DD-r2SCAN run on Si, In on a lattice site (In_Si), lowest-energy configuration for each charge state finished: relaxation volume ΔV_rel of the 0 charge state = 11.7 Å³, rate of change of formation energy with (001) in-plane biaxial tensile strain at charge 0 = -92 meV/%, strain sensitivity of the defect formation energy under [110] uniaxial tensile stress, signed minimum over orientations (q = 0) = -69 meV/%, maximum ∂E_form/∂ε over orientations, uniaxial tension along [110] with lateral relaxation, charge state 0 = -17 meV/%
rev-vdW-DF2 run on CN adsorbed on Al-terminated γ-TiAl(110) finished: Bader charge on the adsorbate (net) = -2.08 e, adsorption-induced work function change at a coverage of one adsorbate per 1.37 nm² = -0.08 eV, highest harmonic vibrational frequency of the adsorbate = 1600 cm-1
ωB97X-D3(BJ) run on gaseous MoO2(OiPr)⁻, singlet, anion of: isopropoxodioxomolybdenum finished: Hirshfeld charge q(Mo) = 0.39 e, Hirshfeld partial charge of each terminal O ligand at the Mo center = -0.52 e, total Hirshfeld charge of the OCH(CH₃)₂ fragment = -0.35 e
GGA-PBEsol run on Rh (Fm-3m), substitutional Ga on the Rh site at the 1/2⟨110⟩ edge dislocation, b = 1/2⟨110⟩, ξ ∥ ⟨112⟩, (111) glide plane, defect repeated periodically every 9.3 Å along the line (remark: the same calculation in r2SCAN missed its lab check in other metals) finished: binding energy to the dislocation (positive = attractive) = 0.34 eV
r2SCAN-D4//ωB97X-D3(BJ) run on gas-phase reaction Hf(CH3O)3Cp + Si(O)(OSiH3)2 → Hf(OSi(OCH3)(OSiH3)2)(CH3O)2Cp, second reactant: a molecular model of a silanone, which is an Si=O; surface modeled: silica (remark: not checked against measurements) finished: molar reaction enthalpy Δ_rH at T = 298 K = -334.1 kJ/mol
ωB97M-V//ωB97X-D3(BJ) run on the gas-phase dissociative ionization e⁻ + RuF(NH2) → RuF + NH2⁺ + 2 e⁻ (remark: not checked against measurements) finished: thermodynamic threshold energy at 0 K = 14.31 eV
transition-state theory on r2SCAN+rVV10 run on clean Ge(001)-2×1 terminated by a monolayer of Si, reaction SiH2Cl2(g) → SiH2Cl* + Cl* (dissociative adsorption; the two halves go to the two atoms of one dimer) at whichever two nearby dimer atoms give the lowest path (bare Si and bare Si), 2.56 nm² supercell (remark: this method missed its lab check on barriers) finished: decadic logarithm of the rate per available site in 1/s, from the gas phase over the barrier, at 1 Torr and 300 °C = 3.6, decadic logarithm of the rate per available site in 1/s, from the gas phase over the barrier, at 1 Torr and 400 °C = 3.2, decadic logarithm of the rate per available site in 1/s, from the gas phase over the barrier, at 1 Torr and 500 °C = 3.0, log k (base 10, s⁻¹) referenced to the adsorbed state, T = 300 °C = 11.6, log k (base 10, s⁻¹) referenced to the adsorbed state, T = 400 °C = 11.7, log k (base 10, s⁻¹) referenced to the adsorbed state, T = 500 °C = 11.7
r²SCAN run on amorphous InGaZnO4 quenched at 3 K/ps, 24 Ga atoms, sample 3, generated by quenching, no defect introduced (remark: such values missed their lab check; a learned potential made the glass) finished: mean absolute ⁷¹Ga quadrupolar coupling constant C_Q over all sites = 14.9 MHz, site-averaged magnitude of the ⁷¹Ga NMR quadrupolar coupling C_Q (15 sites with 4 O in the first coordination shell) = 15.2 MHz, site-averaged magnitude of the ⁷¹Ga NMR quadrupolar coupling C_Q (9 sites with 5 O in the first coordination shell) = 14.2 MHz
r2SCAN+rVV10//rev-vdW-DF2 run on the reaction cyclo[CH(O)CH2CH2CHCHCH2CH2CH]* → cod* + O* on Ru(0001), cod: 1,5-cyclooctadiene (remark: not checked against measurements) finished: ΔE_rxn (species adsorbed separately) = -1.11 eV
one-shot HSE06 on r2SCAN+rVV10 orbitals and geometries run on antipolar o-ZrO2 (001) film (Pbca, freestanding, 5 cation layers thick), pristine surface, indexed using lattice parameters 10.1, 5.3 and 5.1 Å (remark: this method missed its lab check; the k-mesh can miss a band edge) finished: ionisation energy I from bulk E_v (mean of top and bottom faces) = 8.00 eV
r²SCAN run on amorphous 4:2:3 indium-gallium-zinc oxide, Zn atom (bonded to 4 O; 3.51 Å from the defect) at an O vacancy (charge +2; the missing O was bonded to 2 In and 2 Ga; nearest metals Ga at 2.3 Å, In at 2.3 Å, Ga at 2.6 Å, In at 2.6 Å and In at 3.4 Å) (remark: not checked against measurements; a learned potential made the glass; without the cell's charged background, about 0.2 eV higher per unit of positive charge; with the core hole its sign may differ) finished: ΔE_B(Zn 1s, initial state) with respect to the pristine-film Zn average = 0.16 eV, initial-state zinc 1s core-electron binding energy minus that of the same atom without the defect = 0.05 eV
HSE06 (partly with r2SCAN force constants) + T-matrix and Boltzmann transport run on cubic In2O3, H atom occupying an O lattice site (H_O), defect charge +1, concentration 1e20 cm⁻³, carrier-phonon scattering not included (remark: the same calculation in r2SCAN missed its lab check on dopants that give free carriers; the defect's scattering is probably a little low; rough, as an atom is too loosely held to be harmonic) finished: average inverse relaxation time for phonon-defect scattering at 0.5 THz (force-constant change ΔK only) = 0.10 ns⁻¹, average inverse relaxation time for phonon-defect scattering at 1 THz (force-constant change ΔK only) = 2.3 ns⁻¹, average inverse relaxation time for phonon-defect scattering at 1.5 THz (force-constant change ΔK only) = 29 ns⁻¹, average inverse relaxation time for phonon-defect scattering at 2 THz (force-constant change ΔK only) = 90 ns⁻¹, average inverse relaxation time for phonon-defect scattering at 3 THz (force-constant change ΔK only) = 50 ns⁻¹, average inverse relaxation time for phonon-defect scattering at 4 THz (force-constant change ΔK only) = 56 ns⁻¹
B3LYP-D4/C-PCM with no outer waters run on [Sc(H2PO4)(H2O)5]²⁺(aq), octahedral, singlet, ligand bound by 1 phosphoryl O, protonated at phosphoryl O ×2; ligand, in any protonation state: phosphate finished: highest vibrational wavenumber in the harmonic approximation = 3820 cm-1
ωB97M-V//r2SCAN+rVV10 run on a-TiO2 with an OH site density of 4.1 sites/nm², TiCl4 adsorbed on a full inhibitor layer of butanethiol (bound by BuSH + OH* → C4H9S* + H2O; 2.7 per nm²), surface cell area 1.46 nm² (remark: not checked against measurements; one patch of a glass that a learned potential made) finished: molecular E_ads, negative for exothermic adsorption = -1.70 eV
r2SCAN+rVV10 run on wurtzite AlN with Si on 6.25% of the cation sites and compensating vacancies on 2.08% of the cation sites, (0001) film at -1% biaxial strain, one quasi-random Al44Si3N48 cell (remark: not checked against measurements) finished: open-circuit longitudinal sound velocity along the c axis = 11.32 km/s
HSE06 on r2SCAN geometries run on amorphous Ga2O3, Ga atom (bonded to 5 O at 1.89 to 2.04 Å) (the lower in coupling of 2 such), defect-free, quenched sample 3 (remark: such values missed their lab check; a learned potential made the glass) finished: ⁷¹Ga quadrupolar coupling constant C_Q = 17.4 MHz
optB88-vdW//r2SCAN+rVV10 run on amorphous SiO2 with 4.1 OH per nm², reaction O-H* + MoCl5 → O-MoCl4* + HCl at a full inhibitor layer of (dimethylamino)trimethylsilane (bound by SiMe3(NMe2) + H* → SiC3H9* + C2H7N; 2.8 per nm²), 1.45 nm² cell (remark: not checked against measurements; one patch of a glass that a learned potential made; the separated products may be too high; the slab has a lower form) finished: overall energy change of reaction from isolated reactants to isolated products = 0.49 eV
RPBE ΔSCF on r2SCAN+rVV10 geometries run on bare, unpassivated (110) NiAl, N atom (bonded to 2 N, and to Ni of the surface) of intact adsorbed benzotriazole, adsorption density 1.08 nm⁻² (remark: not checked against measurements) finished: core-level N 1s binding-energy shift (relative to N bonded to 2 N in gaseous benzotriazole, after adding the adsorbate-free surface's work function) = -1.19 eV
rev-vdW-DF2 on r2SCAN+rVV10 geometries run on amorphous hydrogenated silicon carbonitride (a-SiCN:H) containing 21 at.% hydrogen (Si46N32C26H28 model), one triplet O2 molecule, bottleneck in one cell, ring of 9 Si + 4 C + 5 N, center 1.37 Å from the closest atom of the pristine glass, closest contact d(O–H) = 1.74 Å (remark: not checked against measurements; the glass is a bond-switching model; the search can miss sites where the gas takes an electron or reacts; for the intact gas, which may also react with the glass; another electronic state may be lower) finished: gas permeation barrier, taken as the maximum insertion energy along the easiest path through the glass with respect to the free gas = 1.91 eV, migration barrier from the lowest-energy site to the highest saddle point on the most favorable path through the glass = 1.95 eV
RPBE run on Al solute atom at a CSL interface of Cu(111) and Mo(110), A = 1.11 nm² per solute, coincidence lattice of 10:8 surface meshes, azimuthal rotation 5.3°, Mo strained by 0.3% and -1.7% (remark: the same calculation in r2SCAN missed its lab check; an idealized interface, with no sites tried inside the Mo; the conductor would break within itself first) finished: free-surface minus interface segregation energy per solute atom (Rice-Wang, negative = embrittling), with the solute on the Mo fracture surface = 0.57 eV
RPBE run on C54 TiSi2(001)/TiSi2(001) interface with 15.3 O atoms/nm², order: bottom to top, close-packed rows: parallel, axis convention: a < b < c (remark: the same calculation in r2SCAN missed its lab check; an idealized interface; the parted faces rebuild; a lower structure may exist) finished: W_sep,min = 0.50 J/m²
r²SCAN run on amorphous In-Ga oxide (In:Ga = 1:2), O atom (of a hydroxyl; neighbours Ga at 1.92 Å (which has 5 O), In at 2.27 Å (6 O); H at 0.978 Å; 0.98 Å from the defect) at interstitial H (charge -1; as a hydroxyl; nearest metals Ga at 2.3 Å, Ga at 2.6 Å, Ga at 2.7 Å, In at 2.8 Å and Ga at 3.1 Å) (remark: not checked against measurements; a learned potential made the glass; metals trap two of the electrons, and in HSE06 such forms are almost never as stable as charge +1; includes a lasting rearrangement of the glass; without the cell's charged background, about 0.2 eV higher per unit of positive charge; with the core hole its sign may differ) finished: ΔE_B(O 1s, initial state) with respect to the pristine-film O average = 0.02 eV, initial-state oxygen 1s core-electron binding energy minus that of the same atom without the defect = 0.00 eV
PBE0-D3(BJ)/SMD//B3LYP-D4 run on F⁻-induced Si–C bond rupture in Si(CH2SiH3)F2-CH2SiH3 (a molecular model of SiC or SiCO) in aqueous media, 3 added explicit waters, c(etchant) = 1 mol/L, along the associative path (remark: this method missed its lab check) finished: G(reactant complex) − G(separated reactants) at 25 °C = 32.1 kJ/mol, G(TS1) − G(separated reactants) for Si–F formation at 25 °C = 41.4 kJ/mol, free energy ΔG of the reaction intermediate referenced to infinitely separated reactants (adduct, 25 °C) = 27.0 kJ/mol, Gibbs energy of the second transition state relative to the separated reactants (Si-O forms, Si-C breaks and H transfer, 25 °C) = 166.3 kJ/mol, Gibbs free energy of the product complex relative to the separated reactants at 25 °C = -60.7 kJ/mol
rev-vdW-DF2 run on pristine Cu(111), ordered monolayer of the thiol C11H24S (R-SH → RS* + ½ H2, R = undecyl), grafting density 5.21 molecules/nm², 2 per simulation cell (remark: this kind of calculation missed its lab check; without the metal adatoms that real thiolates bind; such changes were mostly too negative) finished: work function shift relative to the uncoated surface = -1.46 eV
ωB97M-V//ωB97X-D3(BJ) run on gas-phase dissociative ionization e⁻ + InMe3(NHMe2) → InMe3 + HNMe2⁺ + 2 e⁻ (remark: not checked against measurements) finished: thermodynamic threshold energy at 0 K = 9.00 eV
PBE0-D3(BJ)//ωB97X-D3(BJ) run on gas-phase dissociative electron attachment e⁻ + Zr(iPr)(OMe)3 → Zr(iPr)(OMe)2⁻ + OCH3 (remark: not checked against measurements) finished: thermodynamic threshold energy at 0 K = 4.65 eV
rev-vdW-DF2//r2SCAN+rVV10 run on Ge(100)-2×1 with the dangling bond of every dimer atom saturated by one H, etch step (*Ge)2(*GeH)GeF + HF(g) → (*Ge)2GeF2 + *GeH2 (HF breaking the Ge-Ge dimer bond), cell area 1.28 nm² (remark: r2SCAN+rVV10 missed its lab check on barriers) finished: activation energy from the adsorbed state = 1.27 eV, energy of the transition state with respect to the infinitely separated reactants = 0.83 eV, backward activation energy E_a,b = 1.36 eV
r2SCAN+rVV10 run on rutile TiO2 codoped with 1 Pb_Ti and 2 F_O per 8 f.u., lowest-energy configuration found, zero stress, space group Imm2, ideal rutile axes a ≤ b (remark: not checked against measurements) finished: unit-cell edge length a = 4.951 angstrom, cell parameter along the b axis = 4.951 angstrom, lattice parameter c = 2.991 angstrom, V per formula unit = 36.12 Å³, maximum angular distortion of the unit cell from 90° = 9.8 degrees
r2SCAN + Landauer transport run on asymmetric 81° grain boundary (4 -1 -3)/(2 -1 -15) in D023 Al3Zr (remark: this method missed its lab check on pure metals' clean boundaries; a form of nearly equal energy has another resistance) finished: Sharvin-corrected specific resistance = 3.25 fΩ m², electron reflection coefficient R (mean), (4 -1 -3) side incidence = 60.5 %, electron reflection coefficient R (mean), (2 -1 -15) side incidence = 50.3 %, Landauer conductance divided by cross-sectional area = 0.1702 ×10¹⁵ S/m²
r²SCAN run on amorphous 1:3:2 indium-gallium-zinc oxide, O atom (bonded to 2 Ga and 1 Zn; 3.63 Å from the defect) at an O vacancy holding two H (charge +2; as one H on metal and a hydroxyl; the missing O was bonded to 2 In and 1 Ga; nearest metals Ga at 1.9 Å, In at 2.1 Å, In at 2.2 Å, Ga at 3.2 Å and Ga at 3.2 Å) (remark: such values missed their lab check; a learned potential made the glass) finished: ¹⁷O C_Q = 4.10 MHz, quadrupolar asymmetry parameter η_Q = 0.65
ωB97M(2) with measured sublimation enthalpies and rev-vdW-DF2's formation energy of the solid run on reaction Ru(tmm)(CO)3(g) + 1/3 Si3H8(g) → RuSi(s) + 2 C2H4(g) + 3 CO(g) + 1/3 H2(g), tmm: trimethylenemethane (remark: the same calculation in ωB97M-V missed its lab check) finished: reaction enthalpy at 298 K = 0.63 eV
RPBE ΔSCF on r2SCAN+rVV10 geometries run on Ir(111), with a quarter layer of O in fcc hollows (2×2), Cl atom (bonded to Ir of the surface) of reacted SiH2Cl2 (split into ClHSi (on Ir and O), OH (with O from the slab, with no bond to the surface) and Cl (on Ir)), coverage 0.98 per nm² (remark: its lab check passed, but had no case like this; other products may be lower) finished: E_B(Cl 2p3/2) (E_F = 0, calibrated to one experimental line) = 197.28 eV